DFT results

Formula, Symmetry, System, Functional, Remark, E_vac − EF [eV]
hexagonal Sr3MnN3(0001) surface, P63/m, 7.8 Å thick film, vdW-DF, -, 1.77
SrPdZnSn2, -, "(100) slab, about 9 Å thick, orientation given in the ordered crystal's axes, with nickel in place of the outermost palladium", r2SCAN, -, 3.75
monoclinic Y6C2PS3(010) surface, C2/m, 11.3 Å thick film, HSE06, -, 2.19
monoclinic Pd5Te(010) surface, C2/m, 4.0 Å thick film, r2SCAN, -, 4.59
hexagonal Mg6MnGa2(10-10) surface, P-62m, 6.9 Å thick film, PBEsol, not the ground state, 3.89
hexagonal Mn5Rh(10-10) surface, P-62m, 11.3 Å thick film, PBEsol, "doubtful: the cells may be in different spin or electronic states, so their differences needn't come from the stated change", 4.39
monoclinic Pd4AuSn(100) surface, C2/m, 8.4 Å thick film, HSE06, doubtful, 4.52
MgScPt, Pnma, "(001) surface, 4.1 Å film", HSE06, -, 2.85
Cs2LiFeCl6, -, "(110) slab, approx. thickness 14 Å, I instead of the outermost Cl", LDA, doubtful, 5.45
tetragonal Zr4NiGa(101) surface, P4/mcc, 4.1 Å thick film, LDA, -, 3.91
trigonal Ru2Rh(10-10) surface, P-3m1, 9.3 Å thick film, LDA, -, 5.00
Zr4FeAg, -, "(110) slab, approx. thickness 9 Å, Ti instead of the outermost Zr", BEEF-vdW, -, 3.47
orthorhombic BaCaCdAsBi(010) surface, Cmc21, 9.3 Å thick film, PBEsol, -, 2.34
orthorhombic MnFeGe(010) surface, Pmmn, 7.5 Å thick film, PBEsol+SOC, -, 4.59
CaZn2GaAl, -, "(100) film, about 10 Å thick ({100} on the underlying tetragonal axes)", r2SCAN, -, 4.00
tetragonal La9Ga4(001) surface, I4/m, 7.6 Å thick film, HSE12s, -, 3.00